Computed values

| Crystal | Case | Method | Remark | Result |
|---|---|---|---|---|
| the gas-phase insertion MoH2(EtCp)2 + SiH2 → MoH(EtCp)2(SiH3) | - | r2SCAN-D4//ωB97X-D3(BJ) | the same calculation in ωB97M-V missed its lab check on transition metals' reaction enthalpies | ΔH of reaction at 298 K -283.6 kJ mol⁻¹ |
| the gas-phase ligand exchange SiHCl3 + Si(CH3)3(N(CH3)2) → SiHCl2N(CH3)2 + SiCl(CH3)3 | - | CCSD(T)//ωB97X-D3(BJ) | not checked against measurements | ΔH of reaction at 298 K -40.1 kJ mol⁻¹ |
| ligand-exchange pathway from YCl3 + SiH2Cl2 to YHCl2 + SiHCl3 in the gas phase | - | CCSD(T)//ωB97X-D3(BJ) | not checked against measurements | ΔH of reaction at 298 K 142.0 kJ mol⁻¹ |
| the gas-phase abstraction Si(CH3)3(N(CH3)2) + Br → Si(CH2)(CH3)2(N(CH3)2) + HBr | - | r2SCAN-D4//ωB97X-D3(BJ) | - | ΔH of reaction at 298 K 38.3 kJ mol⁻¹ |
| the gas-phase protolysis Sn(CH3O)3(CH3) + CH3OH → Sn(CH3O)4 + CH4 | - | r2SCAN-D4//ωB97X-D3(BJ) | - | ΔH of reaction at 298 K -28.8 kJ mol⁻¹ |
| the gas-phase ligand exchange Ti(CH3)2F2 + Al(CH3)3 → Ti(CH3)3F + Al(CH3)2F | - | CCSD(T)//ωB97X-D3(BJ) | not checked against measurements | ΔH of reaction at 298 K 16.4 kJ mol⁻¹ |
| gas-phase reaction SiH2(N(CH3)2)(OCH3) + CH3OH → SiH(N(CH3)2)(OCH3)2 + H2 | - | PBE0-D3(BJ)//ωB97X-D3(BJ) | - | ΔH of reaction at 298 K -101.7 kJ mol⁻¹ |
| protolytic elimination of CH4 from Ta(CH3)(NH2)2Cl2 + NH3 to form Ta(NH2)3Cl2 in the gas phase | - | ωB97M-V//ωB97X-D3(BJ) | this method missed its lab check on transition metals' reaction enthalpies | ΔH of reaction at 298 K -103.6 kJ mol⁻¹; reaction free energy ΔG at 100 °C and 1 bar -94.3 kJ mol⁻¹; reaction free energy ΔG at 200 °C and 1 bar -92.1 kJ mol⁻¹; reaction free energy ΔG at 300 °C and 1 bar -89.9 kJ mol⁻¹; reaction free energy ΔG at 400 °C and 1 bar -87.8 kJ mol⁻¹ |
| the gas-phase ligand exchange PtCl2(CO)2 + SiF4 → PtClF(CO)2 + SiClF3 | - | r2SCAN-D4//ωB97X-D3(BJ) | not checked against measurements | ΔH of reaction at 298 K 111.4 kJ mol⁻¹ |
| gas-phase protolysis Ir(EtCp)(CO)2 + HCOOH → Ir(HCOO)(CO)2 + EtCpH | EtCpH: 1-ethylcyclopentadiene | PW6B95-D3(BJ)//ωB97X-D3(BJ) | the same calculation in ωB97M-V missed its lab check on transition metals' reaction enthalpies | ΔH of reaction at 298 K 69.7 kJ mol⁻¹ |
| gas-phase abstraction reaction between Sb(N(CH3)2)3 and CH3 producing Sb(CH3NCH2)(N(CH3)2)2 plus CH4 | - | PW6B95-D3(BJ)//ωB97X-D3(BJ) | - | ΔH of reaction at 298 K -70.6 kJ mol⁻¹ |
| gas-phase protolysis Co(EtCp)2 + HCOOH → Co(EtCp)(HCOO) + EtCpH | EtCpH: 1-ethylcyclopentadiene | r2SCAN-D4//ωB97X-D3(BJ) | the same calculation in ωB97M-V missed its lab check on transition metals' reaction enthalpies; a ground state's spin is unsure | ΔH of reaction at 298 K 65.5 kJ mol⁻¹ |
| the gas-phase reaction Ru(C2H5)Cp(CO)2 + Si(NH2)(OSiH3)3 → Ru(NH2)Cp(CO)2 + Si(OSiH3)3(CH2CH3) | second reactant: a molecular model of an amino group on oxide; surface modeled: silicon oxynitride | ωB97M-V//ωB97X-D3(BJ) | not checked against measurements | ΔH of reaction at 298 K 91.6 kJ mol⁻¹; reaction free energy ΔG at 100 °C and 1 bar 89.2 kJ mol⁻¹; reaction free energy ΔG at 200 °C and 1 bar 88.9 kJ mol⁻¹; reaction free energy ΔG at 300 °C and 1 bar 88.7 kJ mol⁻¹; reaction free energy ΔG at 400 °C and 1 bar 88.6 kJ mol⁻¹ |
| abstraction reaction PtF6 + SiCl3 → PtF5 + SiCl3F in the gas phase | - | CCSD(T)//ωB97X-D3(BJ) | the same calculation in ωB97M-V missed its lab check on transition metals' reaction enthalpies; strong spin-orbit coupling is left out | ΔH of reaction at 298 K -470.5 kJ mol⁻¹ |
| protolytic elimination of CH4 from Al(CH3)(OH)Cl + H2O to form Al(OH)2Cl in the gas phase | - | PW6B95-D3(BJ)//ωB97X-D3(BJ) | - | ΔH of reaction at 298 K -125.4 kJ mol⁻¹ |
| reaction MoOF4 + CH3CH(CH3)OH → MoO(CH3CH(CH3)O)F3 + HF in the gas phase | - | PW6B95-D3(BJ)//ωB97X-D3(BJ) | the same calculation in ωB97M-V missed its lab check on transition metals' reaction enthalpies | ΔH of reaction at 298 K -17.6 kJ mol⁻¹ |